DFT results

## C15 NbCr2, (110) face, terminated by half a plane of Cr, with NbCr beneath
DFT-r2SCAN results
E_vac − E_F: 4.34 eV

## Sc2PtCuGa4 (space group Amm2), (102) face, Sc-terminated, with 2 Ga beneath
DFT-r2SCAN results
E_vac − E_F: 3.79 eV

## Ce2WC2 (space group P4_2/mnm), (101) face, terminated by half a plane of Ce, with C beneath
DFT-r2SCAN results
E_vac − E_F: 2.33 eV

## Pd3B (space group Pnma), (001) surface, ending in B over Pd
DFT-r2SCAN results
E_vac − E_F: 4.89 eV

## LiRhIn2 (space group Fm-3m), (111) face, terminated by half a plane of Li, with In beneath
DFT-r2SCAN results
E_vac − E_F: 3.60 eV

## hexagonal tantalum disilicide, (10-10) face, terminated by half a plane of Ta, with 2 Si beneath
DFT-r2SCAN results
E_vac − E_F: 4.02 eV
experiment: TaSi2 (P6222): work function = 4.71 eV (298 K)

## CaCu5 (space group P6/mmm), (0001) face, terminated by 3 Cu, with CaCu2 beneath
DFT-r2SCAN results
E_vac − E_F: 4.37 eV

## YbRh2Ge2 (space group I4/mmm), (101) surface, ending in Rh over Ge
DFT-r2SCAN results
E_vac − E_F: 4.83 eV

## Ca2IrO4 (space group Cmmm), (010) face, terminated by half a plane of IrO2, with O beneath
DFT-r2SCAN results
E_vac − E_F: 4.61 eV

## Sr(BF4)3 (space group P63/m), (10-12) surface, ending in 2 F over BF2
DFT-r2SCAN results
remark: The work function lies outside the usual range, so it may be wrong
E_vac − E_F: 9.75 eV

## Ba5Cd2Sb4O2 (space group C2/m), (001) face, Ba-terminated, with O beneath
r²SCAN+rVV10 results
E_vac − E_F: 1.89 eV

## Ta3AlC2 (space group P63/mmc), (0001) surface, ending in Ta over C
DFT-r2SCAN results
E_vac − E_F: 4.99 eV

## FeSeS (space group Pmn21), (001) surface, ending in Se over Fe
DFT-r2SCAN results
E_vac − E_F: 5.54 eV

## Sc4Pd3Zn (space group P4/mmm), (104) surface, ending in Sc4Pd3Zn over Sc4Pd3Zn
DFT-r2SCAN results
E_vac − E_F: 3.63 eV

## CuAg5 (space group P4/mmm), (001) face, Ag-terminated, with Cu beneath
DFT-r2SCAN results
E_vac − E_F: 4.28 eV

## ZrCuGa2 (space group P4/mmm), (001) surface, ending in 2 Ga over ZrCu
DFT-r2SCAN results
E_vac − E_F: 4.65 eV

## Y9Al3O2 (space group P-3m1), (10-10) surface, ending in YAl over 2 Y
DFT-r2SCAN results
E_vac − E_F: 3.27 eV

## Sc3IrGa3Si2 (space group P-62m), (10-11) surface, ending in half a plane of Ga over Sc
DFT-r2SCAN results
E_vac − E_F: 3.50 eV

## Mo2CoB2 (space group Immm), (011) surface, ending in MoB over Co
DFT-r2SCAN results
E_vac − E_F: 3.88 eV

## Mn2TaS6 (space group C2/m), (20-3) face, terminated by S (out of TaS2), with S (out of MnS2), MnS (out of MnS2), TaS (out of TaS2) and S beneath
r²SCAN+rVV10 results
E_vac − E_F: 5.90 eV

## Ir2Al5 (space group P6_3/mmc), (0001) face, terminated by 3 Al, with Ir4Al3 beneath
DFT-r2SCAN results
E_vac − E_F: 3.87 eV

## HgCd4O5 (space group I4/m), (110) face, CdO-terminated, with CdO and CdO beneath
DFT-r2SCAN results
E_vac − E_F: 4.76 eV

## BaNiSn2Ge (space group I4mm), (112) face, Ni-terminated, with BaSn2 beneath
DFT-r2SCAN results
E_vac − E_F: 3.53 eV

## Ba3IrO7 (space group P4/mbm), (101) face, BaO-terminated, with O beneath
DFT-r2SCAN results
E_vac − E_F: 4.71 eV